Calculated properties

HSE predicts that Y vacancy in CaYAuSe3 [P21/m] has a trap level E_t − E_v (2-/3-) of 0.39 eV and a trap depth E_c − E_t (2-/3-) of 0.07 eV.
r2SCAN with HSE06 band edges gives C on O's site in delafossite AgScO2 [R-3m] a trap level E_t − E_v (4+/3+) of 1.14 eV.
r2SCAN with HSE06 band edges gives a B interstitial (B_i) in monoclinic Tl3BS3 [P2_1/m] (remark: further charges may be stable) a trap level E_t − E_v (3+/+) of 0.80 eV, a trap depth E_c − E_t (3+/+) of 0.95 eV, a trap level E_t − E_v (+/0) of 1.13 eV, a donor ionization energy (+/0) of 0.62 eV, an acceptor ionization energy (0/-) of 1.36 eV and a trap depth E_c − E_t (0/-) of 0.40 eV.
PBE0 predicts that Si on Al's site next to Sr on La's site in rhombohedral LaAlO3 [R-3c] has a trap level E_t − E_v (+/0) of 0.50 eV.
r2SCAN with HSE06 band edges predicts that a N interstitial (N_i) in monoclinic Ga7InN8 [Cm] has a trap level E_t − E_v (3+/2+) of 0.21 eV.
HSE predicts that H at an interstitial site (H_i) in cubic PtTbSb [F-43m] (remark: 4f levels left out) has a trap level E_t − E_v (+/-) of 0.21 eV and a trap depth E_c − E_t (+/-) of 0.61 eV.
HSE predicts that substitutional F on the Te site (FTe) in rock-salt PbTe (remark: further charges may be stable) has a trap level E_t − E_v (+/-) of 1.07 eV and a trap depth E_c − E_t (+/-) of 0.08 eV.
HSE gives O vacancy in BaNiO2 [Cmcm] a trap level E_t − E_v (+/0) of 0.98 eV, a donor ionization energy (+/0) of 1.70 eV, an acceptor ionization energy (0/-) of 1.95 eV and a trap depth E_c − E_t (0/-) of 0.73 eV.
DD-RSH-CAM predicts that substitutional Al on the Zn site (AlZn) in hexagonal Zn2Rb2AsP [P-6m2] (1f position, fractional coordinates 2/3, 1/3, 0.5) has a trap level E_t − E_v (+/0) of 1.23 eV and a donor ionization energy (+/0) of 0.19 eV.
HSE gives F on Se's site in AgScSe2 [P-3m1] a trap level E_t − E_v (+/-) of 1.34 eV and a trap depth E_c − E_t (+/-) of 0.18 eV.
HSE predicts that interstitial Sb in Tb3Cu3Sb4 [I-43d] (remark: 4f levels left out) has a trap level E_t − E_v (+/0) of 0.58 eV and a donor ionization energy (+/0) of 0.00 eV.
r2SCAN with HSE06 band edges predicts that V on Mg's site in MgGa2SiN4 [I-42m] has a trap level E_t − E_v (3+/2+) of 0.40 eV.